Within DFT-r2SCAN, Ti2CdSi in Imma is found to have a ΔEf of -0.26 eV atom⁻¹. Within DFT-PBE, Pr2Ni2Cd in P4/mbm is found to have a ΔEf of -0.35 eV atom⁻¹. Mn3CoN in R3m was studied in DFT-PBEsol (remark: doubtful: it includes the strain energy of another functional's geometry), where its ΔEf equals 0.18 eV atom⁻¹. Pt5S4 in P2_1/c was studied in TPSS (remark: doubtful: it includes the strain energy of another functional's geometry), where its ΔEf equals -0.21 eV atom⁻¹. NbTiCN in Cm was studied in LAK (remark: doubtful: it includes the strain energy of another functional's geometry), where its ΔEf equals -1.09 eV atom⁻¹. Within DFT (LDA), Cs3TaO8 in I-42m is found to have a ΔEf of -1.76 eV atom⁻¹. WMoS2Se2 in P3m1 was studied in PBE+D3(BJ), where its ΔEf equals -0.80 eV atom⁻¹. Within SCAN, CsBiMo2O8 in P-3m1 is found to have a ΔEf of -2.04 eV atom⁻¹. Within MACE-MPA-0+D3(BJ) (machine-learned potential), HfZrO4 in Cmmm is found to have a ΔEf of -3.64 eV atom⁻¹. Within MACE-MPA-0+D3(BJ) (machine-learned potential), MgZnSc4O8 in F-43m is found to have a ΔEf of -3.31 eV atom⁻¹. Within DFT-PBE, a two-dimensional crystal of TaWTe4 is found to have a ΔEf of -0.18 eV atom⁻¹. Within DFT-PBE, Nb2VN3 in C2/m is found to have a ΔEf of -1.05 eV atom⁻¹.